Computed values

Nb-Pd compound Nb$_{2}$Pd (P4/nmm), Ta-on-Nb substitution (next to 13 Nb and 1 Pd), 1/16 substitution; mBEEF (remark: doubtful: it includes the strain energy of another functional's geometry); substitutional energy 0.00 eV
La-Hf-Au-Ga compound LaHfAu$_{2}$Ga$_{2}$ (P$\bar{6}$m2), (11$\bar{2}$0) surface, 4.4 Å thick layer; HSE12s; theoretical bandgap energy 0.00 eV
Ni2CuAl4 (R-3m); rMS-RPBEl; electronic DOS in a window of about ±0.2 eV centered on the Fermi energy 0.339 states/eV per atom
YTaIr$_{2}$Sb$_{2}$ (yttrium tantalum iridium antimonide) (Pmn2$_{1}$), (1 0 0) surface, 11.2 Å thick layer; SCAN+rVV10 (remark: doubtful: it includes the strain energy of another functional's geometry); surface formation energy 1.93 J m-2
Fe-Pt-Ga compound FePt$_{3}$Ga (C2/c), (0 1 0) surface, 7.2 Å thick layer; HSE06 (remark: doubtful); electronic DOS in a window of about ±0.2 eV centered on the Fermi energy 0.333 states/eV per atom; spin polarisation near the Fermi level -25.33 %
V-Mo-Pt-Ni compound VMoPtNi (Pmmm), Ti-on-vanadium substitution, 1/8 substitution; PBEsol; substitutional energy -0.58 eV
LiSrBi (P4/nmm), Cd substituting for Li, 1 in 8; PBEsol; substitutional energy 1.13 eV
Cd$_{7}$S$_{2}$Se$_{3}$Te$_{2}$ (Cm), Bi-on-Te substitution (site 1 of 2), 1/6 substitution; r2SCAN; substitutional energy 1.98 eV
Ti-Rh-Pd compound Ti$_{5}$RhPd$_{4}$ (P4/mmm), W-on-Ti substitution (site 3 of 3), 1/20 substitution; PBEsol; substitutional energy 1.31 eV
ScZrGe (scandium zirconium germanide) (P4/nmm), (0 0 1) surface, 22.5 Å thick layer; HSE06; workfunction 3.12 eV
MgCdSe$_{2}$ (magnesium cadmium selenide) (Cm), (0 1 0) surface, 6.4 Å thick layer; HSE06; ionization potential 6.43 eV
AuIn$_{2}$Sn$_{2}$Sb (gold indium tin antimonide) (R$\bar{3}$m), (10$\bar{1}$0) surface, 9.2 Å thick layer; PBEsol; electronic DOS in a window of about ±0.2 eV centered on the Fermi energy 0.396 states/eV per atom
Co-Ga compound CoGa$_{2}$ (I4/mmm), (1 0 0) surface, 4.0 Å thick layer; PBEsol (remark: doubtful); electronic DOS in a window of about ±0.2 eV centered on the Fermi energy 0.754 states/eV per atom
Ca2MnO4 (Cmce), neutral O vacancy (6-fold site), 28-atom cell; HSE06 (remark: not the ground state); theoretical maximum bandgap in the neighbourhood of the Fermi energy 0.616 eV; theoretical energy gap between occupied and unoccupied states 0.000 eV; total magnetization of the cell 14 Bohr magnetons; largest on-site spin moment 3.527 Bohr magnetons
C$_{6}$Si$_{3}$Ta$_{2}$Ti (P3m1), neutral Si vacancy (site 1 of 3), 36-atom supercell; r2SCAN; electronic DOS in a window of about ±0.4 eV centered on the Fermi energy 0.357 states/eV per atom
Sc-Nb-Pd compound ScNbPd$_{6}$ (P4/mmm), neutral Nb-on-Sc antisite, pure-element reservoirs, 32-atom supercell; AM05 (remark: doubtful: it includes the strain energy of another functional's geometry); formation energy E$_{f}$ 2.81 eV
Ti-W compound TiW (Cmme), (1 1 0) surface, 5.1 Å thick layer; EAM (force field); surface formation energy 2.15 J m-2
LiBa$_{3}$Ta$_{2}$O$_{9}$ (lithium barium tantalum oxide) (P$\bar{3}$m1), neutral Ba vacancy (site 1 of 2), pure-element reservoirs, 30-atom supercell; LAK (remark: doubtful: it includes the strain energy of another functional's geometry); formation energy E$_{f}$ 10.17 eV
Fe-Co compound Fe$_{4}$Co$_{5}$ (I4/mmm), Al-on-Fe substitution, 1/12 substitution; r2SCAN; substitutional energy -0.47 eV
Nb-Ru compound Nb$_{5}$Ru (C2/m), Sc-on-Nb substitution (site 1 of 3), 1/20 substitution; PBEsol; substitutional energy 0.11 eV
Hf-Pd-Cu-In compound HfPdCuIn (F$\bar{4}$3m), Ni-on-Pd substitution, 1/8 substitution; HSE06; electronic DOS in a window of about ±0.4 eV centered on the Fermi energy 0.291 states/eV per atom
As$_{2}$In$_{5}$PSb$_{2}$ (Imm2); r2SCAN; volume 30.4 Å³ per atom
Nb-Sn compound Nb$_{2}$Sn$_{3}$ (Cmce), (1 1 0) surface, 11.2 Å thick layer; r2SCAN; mean NN distance 2.829 Å; film thickness (nucleus to nucleus) 11.55 Å; closest atom–atom distance 2.746 Å
MoIr3 (P63/mmc), Si substituting for Ir, 1 in 18; SCAN+rVV10 (remark: doubtful: it includes the strain energy of another functional's geometry); substitutional energy 0.55 eV